Calculated properties

According to HSE06 hybrid DFT, the neutral barium self-interstitial in rhombohedral Ba2Pt6AlP [R-3m, #166] (30-atom supercell, elemental reference states) (remark: doubtful: it includes the strain energy of another functional's geometry) has a formation energy of 2.6 eV. At the r2SCAN meta-GGA level, the (0 0 1) orthorhombic Ti2Rh surface [Cmcm, #63] (4.3 Å slab) shows a WF of 4.2 eV. At the r2SCAN meta-GGA level, tetragonal MoCo2Ni [I-4m2, #119] shows a calculated E_g of 0.0 eV. At the DFT (PBEsol) level, the (11-20) hexagonal FeCo7 surface [P-6m2, #187] (3.7 Å slab) shows a net magnetization of 1.9 Bohr magnetons per atom. At the DFT (PBEsol) level, orthorhombic ordered Y3RhAl0.5In2.5Ge2 [Amm2, #38] shows a calculated E_g of 0.0 eV. According to HSE06 hybrid DFT, the (1 1 0) cubic Ba2CdTeO6 surface [Fm-3m, #225] (5.9 Å slab) has a surface energy γ of 1.0 J m-2. According to SevenNet-0 (machine-learned potential), zinc replacing boron (site 1 of 2) in beta-SnB4O7 (1/16 substitution) has a ΔE_sub of 3.6 eV. According to SevenNet-l3i5 (machine-learned potential), the (10-10) hexagonal La6GaSb2 surface [P-62m, #189] (14.7 Å slab) has a surface energy γ of 0.4 J m-2. At the r2SCAN meta-GGA level, the (10-10) hexagonal CaCu2Ge surface [P63/mmc, #194] (10.7 Å slab) (remark: doubtful) shows a density of states within about 0.2 eV of the Fermi energy of 0.451 states/eV per atom. According to BLYP, cadmium replacing gallium in rhombohedral Fe6IrGa [R-3m, #166] (1/4 substitution) has a density of states within about 0.4 eV of the Fermi energy of 0.891 states/eV per atom, a spin polarization around the Fermi energy of -17.96 %, a total spin magnetic moment of the cell of 59.08 Bohr magnetons and a maximum site-projected spin moment of 2.469 Bohr magnetons. According to r2SCAN meta-GGA, a neutral Rh-on-Sc antisite in ScRh2NiB [P4/mmm] (30-atom cell) has a mean radial displacement of the defect's first coordination shell (positive outward) of -0.024 Å and a maximum atomic displacement in the host lattice of 0.037 Å. At the SevenNet-l3i5 (machine-learned potential) level, tetragonal Sc4SbTe3 [I4/mmm, #139] shows a formation enthalpy of -1.1 eV per atom.